Q: What does r2SCAN ΔSCF on HSE06+D3(BJ) geometries give for an S atom (bonded to 3 Mo at 2.38 to 2.39 Å; 3.1 Å from the defect's centre; 1.6 Å into the monolayer MoS2 from the interface) at S on O's site (charge 0; 1.0 Å into the amorphous Al2O3 from the interface) in a stack of amorphous Al2O3 on monolayer MoS2 (remark: atoms' shifts narrowly missed their lab check; one small model of the interface)?
A: The ΔEB(S 2p) relative to the mean defect-free monolayer MoS2 line is -0.05 eV.